Computed values

DFT (PBEsol) run on FeCo3Pt [P21/m], (010) surface, 7.2 Å film finished: surface energy = 2.6 J/m2
PET-OMat-S (machine-learned potential) run on Pb2Sn4Zn2SeS7 [P1] finished: shear modulus (Hill average) = 13.78 GPa, Young's modulus (Hill average) = 34.29 GPa, highest zone-centre vibration of the computed cell = 296.7 cm⁻¹, energy of mixing from PbSn2ZnS4 and PbSn2ZnSe4 in the Cm structure = -0.554 meV/atom, Poisson's ratio (Hill average) = 0.244, longitudinal speed of sound in a polycrystal = 2.807 km/s
DFT (r2SCAN) run on TiTaCo3Cu [R3m], neutral Ti vacancy, 24-atom cell finished: density of states within about 0.4 eV of the Fermi level = 0.975 states/eV per atom, spin polarisation near the Fermi level = -10.50 %, net spin moment of the cell = 12.18 μB, largest spin moment on one atom = 1.575 μB
DFT (LDA) run on Lu5Sn3 [P63/mcm], Ti substituting for Lu (8-fold site), 10% Ti finished: density of states within about 0.4 eV of the Fermi level = 0.712 states/eV per atom
DFT (r2SCAN) run on Y5Ir4Ni [P4/mmm], (110) slab, slab thickness = 7.1 Å finished: density of states within about 0.2 eV of the Fermi level = 0.549 states/eV per atom
hybrid DFT (HSE06) run on KTl2F7 [Cmmm] finished: volume = 17 Å³/atom
DFT (r2SCAN) run on LaPt2Ni3 [P6/mmm] finished: elastic constant C13 = 102.2 GPa, elastic constant C33 = 302.7 GPa, elastic constant C44 = 64.81 GPa, largest spin moment on one atom = 0.622 μB, Poisson's ratio (Hill average) = 0.323, longitudinal speed of sound in a polycrystal = 4.500 km/s
DFT (r2SCAN) run on Nb5Pd4As4, film with its surfaces parallel to the (110) planes, thickness ≈ 7 Å finished: calculated band gap = 0.0 eV
MACE-MPA-0 (machine-learned potential) run on VFe2Pd2Pt4 [Cm] finished: bulk modulus = 209 GPa
PET-OMat-S (machine-learned potential) run on Y3Sc7 [C2/m] finished: volume = 27 Å³/atom
r2SCAN+rVV10 run on WMoSSe3 [P-6m2], Sb substituting for Mo, 1 in 6 (remark: doubtful) finished: net spin moment of the cell = 0.360 μB, largest spin moment on one atom = 0.147 μB
PBEsol+DMFT run on Ca2MnNi4As3 [P-4m2], neutral missing Ni atom (v_Ni) (site 2 of 3), supercell of 30 atoms (remark: not the ground state) finished: largest lasting moment of a d shell in the paramagnet = 3.658 μB, largest instantaneous moment of a d shell = 3.775 μB